Simulation summary

amorphous InGaZnO4 of low density (4.75 g/cm³), O atom (neighbours Ga at 1.84 Å (which has 4 O), Ga at 1.90 Å (4 O), In at 2.11 Å (4 O); 2.3 Å from the defect) at an O vacancy (charge +2; the missing O was bonded to 1 In and 2 Ga; nearest metals In at 2.5 Å, Ga at 2.6 Å, Ga at 2.8 Å, Zn at 3.3 Å and Zn at 3.3 Å); HSE06 ΔSCF on r2SCAN geometries (remark: not checked against measurements; a learned potential made the glass; without the cell's charged background, about 0.2 eV higher per unit of positive charge); core-level O 1s binding-energy shift (relative to its element's mean in the defect-free film) 0.82 eV